Simulation summary

When Bi at the coincidence interface of Mo(110) with O-terminated α-quartz SiO2(0001) (substituting for Mo 0.6 Å from the interface plane, one solute atom per 1.19 nm², matched at 17:6 surface cells, rotated by 4.7°, SiO2 strained by -0.9% and -4.3%) is calculated with r2SCAN (remark: not checked against measurements; an idealized interface, with no sites tried inside the SiO2; the partner has distorted), the segregation energy relative to a substitutional site in bulk Mo (negative = favorable segregation) is -1.69 eV.
We ran transition-state theory on PBEsol on a single Mg adatom on monolayer h-BN (remark: the same calculation in r2SCAN+rVV10 missed its lab check on barriers; a barrier under about 0.01 eV isn't resolved; the prefactor is assumed, and may be tenfold off; only a scale, as the barrier is under 3 kT) and found that its adatom hop rate per path along the easy diffusion direction at 25 °C is 6.2e+12 s⁻¹, its adatom hop rate per path along the easy diffusion direction at 100 °C is 7.8e+12 s⁻¹, its adatom hop rate per path along the easy diffusion direction at 250 °C is 1.1e+13 s⁻¹ and its adatom hop rate per path along the easy diffusion direction at 400 °C is 1.4e+13 s⁻¹.
We ran PBEsol on the band of the Ga-O stretch of O bonded to three Ga and Zn (mixed with the Zn-O stretch of O bonded to three Ga and Zn; one mode per cell) at the reacting site before the step O-GaMe2* + H2O → O-GaMe(OH)* + CH4 (earlier: GaMe3 binds at O-H and loses Me as CH4) on OH-terminated amorphous InGaZnO4 (6.9 OH nm⁻²) (in-plane cell area of 1.2 nm²) (remark: one small patch, and a learned potential made the glass) and found that its average interatomic distance in the bonds that stretch is 1.953 Å.
We ran r²SCAN on HSE06 geometries on Se substituting for O in c-In2O3 (charge +1, spin 1/2, about C1 symmetry, nucleus: In with 5 O at 2.09 to 2.24 Å and 1 Se at 2.90 Å, 2.9 Å from the atom with the most spin) (remark: this charge is never the stable one; the sign means little, as η is near 1) and found that its indium-115 quadrupole coupling constant eQV_zz/h is 132 MHz.
When an isolated Zn atom on Ru(0001) precovered with 1 ML of fcc-site H is calculated with r²SCAN+rVV10, the shortest distance to an H atom at the most stable adsorption site is 1.98 Å, the vertical adatom height in the most favourable adsorption site, referenced to the clean surface's outermost atom is 1.05 Å, the Bader charge at the most stable site is 0.46 e and the absolute Hirshfeld spin moment of the adatom at its most stable site is 0.00 Bohr magnetons.
We ran ωB97X-D3(BJ) on the reactant complex of the gas-phase ligand exchange SiHCl2CH3 + Al(CH3)3 → SiCl2(CH3)2 + AlH(CH3)2 (singlet) and found that its Si–H distance (bond broken in the reaction) is 1.47 Å, its silicon-hydrogen bond order from Mayer analysis for the bond that the reaction breaks is 0.94, its Al–C distance (bond broken in the reaction) is 1.97 Å, its aluminum-carbon bond order from Mayer analysis for the bond that the reaction breaks is 1.02, its r(Si–C) for the bond made in the reaction is 3.60 Å and its bond order (Mayer) of the Si–C bond formed on going from reactants to products is 0.02.
When a pair made of N substituting for O and a Cu interstitial in monoclinic HfO2 [P21/c] (charge +1, spin 1/2, on the O site with 3 Hf at a mean 2.08 Å, about C1 symmetry, nucleus: Hf with 7 O at 2.04 to 2.23 Å and 1 Cu at 2.54 Å, 2.54 Å from the atom with the most spin) is calculated with DD-PBE0 on HSE06 geometries, the N↑ − N↓ in the atom's Voronoi cell is -0.005 electrons.
When a Si dangling bond (backed by three Si, a model of the Pb1 centre) near the interface of SiO2/Si(001) (model 3) (1.0 Å into the Si from interface 1, total charge -1, reaction: Si-H → H in one of that atom's back bonds) is calculated with r²SCAN + transition-state theory with a kT/h prefactor (remark: one path at one site in one model; a carrier stays in the bands, so the reacting atoms have another charge; the same calculation in HSE06 missed its lab check), the log10 of the forward rate constant (s⁻¹) from the ZPE-corrected barrier at 125 °C is -11.2 and the log10 of the forward rate constant (s⁻¹) from the ZPE-corrected barrier at 400 °C is -1.1.
We ran rev-vdW-DF2 on the band of the antisymmetric Mo-Cl stretch of Cl bonded to Mo (one mode per cell) at the reacting site before the step O-MoCl4* + H2S → O-MoCl3(SH)* + HCl (earlier: MoCl5 binds at O-H and loses Cl as HCl) on Q³ α-cristobalite SiO2(101) surface (4.9 SiOH nm⁻²) (in-plane cell area of 1.6 nm²) (remark: such values missed their lab check in r2SCAN+rVV10) and found that its harmonic vibrational frequency is 421 cm⁻¹.
We ran r²SCAN with HSE06 band edges on K substituting for Sr in cubic SrTiO3 [Pm-3m] (at the chemical-potential limit giving the lowest formation energy, Δμ(K) = -2.27 eV, Δμ(Sr) = -5.83 eV (elemental references)) (remark: the perfect host is probably unstable at 0 K; not checked against measurements) and found that its formation energy (charge -1, Fermi level at VBM) is 1.76 eV and its formation energy with the Fermi level at midgap is 0.10 eV.
We ran harmonic transition-state theory on rev-vdW-DF2 on the reaction ZrBr4* + SiH3* → ZrBr3* + SiH3Br* on Si-terminated ZrSi2(021) (axes c < a < b) (remark: this method missed its lab check on barriers; the saddle is only one stage's, and another may be higher; a lower path, on which other bonds change too, may exist; the barrier may be too low, as DFT didn't follow the whole path; DFT didn't follow the whole path) and found that its common logarithm of the rate constant of the forward reaction in s⁻¹ per site, at 200 °C and unit coverages is -3.9, its common logarithm of the rate constant of the forward reaction in s⁻¹ per site, at 300 °C and unit coverages is -0.9, its common logarithm of the rate constant of the forward reaction in s⁻¹ per site, at 400 °C and unit coverages is 1.2 and its log10 of the backward rate constant in site⁻¹ s⁻¹ at 300 °C and unit coverages is 5.6.
When Ga_Si near the Si3N4/Al0.25Ga0.75N heterointerface on the polar faces (interface 1, a-Si3N4 on the metal face of Al0.25Ga0.75N(0001), 1.9 Å into the Si3N4, site coordinated by 4 N) is calculated with HSE06 (remark: one site in one model; a metastable level; includes a wider rearrangement of the stack; involves a charge at which the stack's own anions bond to each other; the defect moves or rebonds away from this site; this method missed its lab check; includes rebonding), the mass-weighted atomic displacement on charge capture or emission, ΔQ (+1/0) is 23.7 amu^½ Å.
When W substituting for Al in rhombohedral LaAlO3 [R-3c] is calculated with HSE06 (remark: a charge may not be stable), the lowest thermodynamically stable charge state is -1 e.
We ran r²SCAN+rVV10 on r²SCAN geometries on interstitially incorporated Mg in amorphous Ta3N5 (net charge +2, Fermi energy at midgap, cell average over ground-state sites) (remark: not checked against measurements; a learned potential made the glass; the glass settled further in some cells) and found that its insertion energy relative to bulk Mg is -3.69 eV and its E_sol vs. isolated Mg atom is -5.51 eV.
When the reaction Si3H8* → SiH3SiH2SiH2* + H* on Si-terminated IrSi(011) (axes b < a < c) precovered with 7.6 Si per nm² (in-plane cell area 1.57 nm²) is calculated with RPBE//rev-vdW-DF2 (remark: it binds differently on the clean surface; the clean surface's value is doubtful), the ETS(covered) − ETS(clean), both relative to the gas phase is 0.38 eV.
We ran r²SCAN-D4//ωB97X-D3(BJ) on the gas-phase dissociative ionization e⁻ + SeCl(OSiMe3) → Se(OSiMe3) + Cl⁺ + 2 e⁻ (remark: not checked against measurements) and found that its Eth (thermochemical, 0 K) is 15.72 eV.
When one N2 molecule in BSG dielectric containing four boron atoms per 15 silicon atoms (represented by Si30B8O72) (deepest energy well in a single cell, centered 3.4 Å from the closest atom of the undisturbed matrix, with a closest contact of 3.21 Å between N and O) is calculated with rev-vdW-DF2 on r²SCAN+rVV10 geometries (remark: not checked against measurements; the glass is a bond-switching model), the incorporation energy relative to the isolated gas species (negative if bound) is -0.29 eV.
We ran rev-vdW-DF2 on the elementary step AlI2(ads) + CuCl(ads) → AlClI2(ads) + Cu(ads) on η2-CuAl(001) (Al/Cu termination, axes b < c < a) (remark: this method puts whole depositions too far uphill) and found that its reaction energy for separately adsorbed reactants and products is 0.15 eV.
We ran PBEsol ΔSCF on HSE06 geometries on a Si atom (bonded to 1 O at 1.61 Å and 3 N at 1.69 to 1.82 Å; bonded to the added O; 2.3 Å into the amorphous Si3N4 from the interface) at interstitial O (charge -2; 2.6 Å into the amorphous Si3N4 from the interface) in a stack of SiO2/Si3N4 stack (remark: atoms' shifts narrowly missed their lab check; one small model of the interface; the frozen core made Si's shifts 12% too large in test molecules) and found that its Si 2p CLS vs. mean BE inside defect-free a-Si3N4 is -0.46 eV, its ΔE_init(Si 2p) relative to the mean binding energy inside defect-free a-Si3N4 is -0.65 eV and its ΔBE(Si 2p), final-state component, w.r.t. avg. BE inside defect-free a-Si3N4 is 0.19 eV.
When a Zn atom (bonded to 3 O; to 4 O without the defect; 1.82 Å from the defect) at an O vacancy (charge 0; the missing O was bonded to 4 Zn; nearest metals Zn at 1.8 Å, Zn at 1.8 Å, Zn at 1.9 Å, Zn at 3.0 Å and Ga at 3.3 Å) in amorphous Ga-Zn-O with Ga:Zn = 1:1 is calculated with r2SCAN (remark: such values missed their lab check; a learned potential made the glass), the ⁶⁷Zn quadrupole coupling constant (C_Q) is 23.2 MHz and the quadrupolar asymmetry is 0.82.
When Ni substituting for Ti in TiSi [Pnma] is calculated with r2SCAN, the QTAIM atomic charge q(Ni) is -0.10 e, the Ni magnetic moment is 0 Bohr magnetons, the V_rel is -3.4 Å³, the closest Ni-Si contact is 2.42 Å and the closest Ni-Ti contact is 3.11 Å.
When Cu on Al's site in Ga3AlP4 [P-43m] (an ordered alloy) is calculated with r²SCAN with HSE06 band edges (remark: less sure for a partly filled d or f shell; may be too deep; a charge may not be stable; this method missed its lab check), the E(+1/0) - E_VBM is 0.04 eV and the donor ionization energy (+1/0) is 2.24 eV.
We ran PBEsol on the band of the antisymmetric Ge-H stretch of GeH3 bonded to Ge (4 modes per cell) at the reacting site after the step Ge2H6(g) → GeH3* + GeH3* (at the two atoms of one dimer (bare Ge and bare Ge)) on Ge(001)-(2×1) surface terminated with hydrogen except at the reaction site (in-plane cell area of 2.6 nm²) (remark: the product may have lower forms) and found that its intensity-weighted mean harmonic frequency is 2082 cm⁻¹.
We ran PBEsol (partly with r²SCAN force constants) + T-matrix and Boltzmann transport on Re on Si's site in 4H-SiC [P63mc] (4H polytype, hexagonal (h) Si site, charge +1, 2 unpaired electrons, no free-carrier scattering, 1e20 defects/cm³, averaged over directions) (remark: the same calculation in r2SCAN missed its lab check on dopants that give free carriers; leaves out scattering by the defect's spin or reorientation; from a small supercell, whose images affect the defect strongly) and found that its lattice thermal conductivity at room temperature with defect scattering from the mass difference only is 132 W m-1 K-1.